The (101) surface of Ba₄GeO₃ in P2₁/m was studied in r²SCAN (remark: on (101), nearest to O), where its barrier to splitting adsorbed NH3 in r2SCAN equals 0.20 eV, its transition-state energy for splitting NH3 in r2SCAN equals -0.36 eV and its energy of NH3's fragments side by side in r2SCAN equals -0.59 eV.
Within r²SCAN, the (100) surface of HfCoSn in F4̄3m (remark: on (100), N next to Co and Hf, H to Co) is found to have a barrier to splitting adsorbed NH3 in r2SCAN of 0.83 eV and a transition-state energy for splitting NH3 in r2SCAN of -0.21 eV.
The (010) surface of Nd₄SnBiON in Pmn2₁ was studied in r²SCAN (remark: on (010), N next to Nd, H to N and Nd), where its barrier to splitting adsorbed NH3 in r2SCAN equals 0.63 eV and its transition-state energy for splitting NH3 in r2SCAN equals -0.35 eV.
The (112) surface of Mn₂CoSn in Imm2 was studied in r²SCAN (remark: on the second side of (112), nearest to Mn), where its barrier to splitting adsorbed NH3 in r2SCAN equals 0.94 eV, its barrier to splitting gaseous NH3 in r2SCAN equals 0.30 eV and its transition-state energy for splitting NH3 in r2SCAN equals 0.3 eV.